compound; symmetry; theory; volume [Å³/atom]
IrZnAs; C2/m, no. 12; r²SCAN; 16
ScZr2C3; P-3m1; r²SCAN; 13
CuSiTe2; P3m1; r²SCAN; 24
Na2ZnGeSe4; I-4, no. 82; r2SCAN+rVV10; 26
CuBeSi3; P3m1; r²SCAN; 16
Sc3As2Se; Immm, no. 71; r²SCAN; 20
Sr4La4Al6WSiO24; R3, no. 146; r²SCAN; 11
MnCoP8; C2/c, no. 15; PBEsol; 14
Na2YO2; P-3m1, no. 164; r2SCAN+rVV10; 18
WRh2; Immm, no. 71; r²SCAN; 14
FeOF (iron oxyfluoride); P21/m, no. 11; r2SCAN+U+rVV10; 10
LiNi2Si; Fm-3m, no. 225; r²SCAN; 10